{"formula": "(110)-oriented AgZnGaTe3 surface", "sg": "I-42d", "case": "against: TiO2", "xc": "r2SCAN+rVV10", "VBM depth below vacuum (semi-local functional) [eV]": 5.21, "electron affinity (semilocal DFT) [eV]": 4.29}
{"formula": "(01-18)-oriented SrSn3Se4 surface", "sg": "R-3m", "xc": "r2SCAN+rVV10", "VBM depth below vacuum (semi-local functional) [eV]": 3.76, "electron affinity (semilocal DFT) [eV]": 3.48}
{"formula": "(001)-oriented RbLiSnO2 surface", "sg": "C2/m", "case": "atoms: as cut", "xc": "r2SCAN+rVV10", "VBM depth below vacuum (semi-local functional) [eV]": 1.52, "electron affinity (semilocal DFT) [eV]": -0.34}
{"formula": "(100)-oriented BiInSe surface", "sg": "Pnma", "case": "atoms: as cut", "xc": "r2SCAN+rVV10", "VBM depth below vacuum (semi-local functional) [eV]": 5.02, "electron affinity (semilocal DFT) [eV]": 4.18}
{"formula": "Ca2(O2)F2", "sg": "P-3m1", "case": "(0001) surface", "xc": "r2SCAN+rVV10", "remark": "the crystal distorts in a learned potential", "VBM depth below vacuum (semi-local functional) [eV]": 5.94, "electron affinity (semilocal DFT) [eV]": 1.99}
{"formula": "YVO4", "sg": "I41/amd", "case": "(001) surface", "xc": "r2SCAN+rVV10", "VBM depth below vacuum (semi-local functional) [eV]": 8.09, "electron affinity (semilocal DFT) [eV]": 4.76}
{"formula": "GdO(NO2)", "sg": "Cmme", "case": "(110) surface, atoms: as cut", "xc": "r2SCAN+rVV10", "VBM depth below vacuum (semi-local functional) [eV]": 5.47, "electron affinity (semilocal DFT) [eV]": 3.23}
{"formula": "(100)-oriented cubic calcium metatantalate surface", "case": "atoms: as cut", "xc": "r²SCAN", "VBM depth below vacuum (semi-local functional) [eV]": 6.66, "electron affinity (semilocal DFT) [eV]": 3.67}
{"formula": "(110)-oriented ZnGa2GeN4 surface", "sg": "Pmn2_1", "case": "against: GaN", "xc": "r2SCAN+rVV10", "VBM depth below vacuum (semi-local functional) [eV]": 6.04, "electron affinity (semilocal DFT) [eV]": 3.72}
{"formula": "(010)-oriented CdSnSbP surface", "sg": "Cc", "xc": "r2SCAN+rVV10", "VBM depth below vacuum (semi-local functional) [eV]": 4.91, "electron affinity (semilocal DFT) [eV]": 4.42}
{"formula": "(20-3)-oriented Cu2ZnSiSe2S2 surface", "sg": "P1", "xc": "r2SCAN+rVV10", "VBM depth below vacuum (semi-local functional) [eV]": 5.44, "electron affinity (semilocal DFT) [eV]": 3.87}
{"formula": "(100)-oriented spinel Y2CdS4 surface", "sg": "Fd-3m", "case": "atoms: as cut, against: water", "xc": "r2SCAN+rVV10", "VBM depth below vacuum (semi-local functional) [eV]": 5.03, "electron affinity (semilocal DFT) [eV]": 3.48}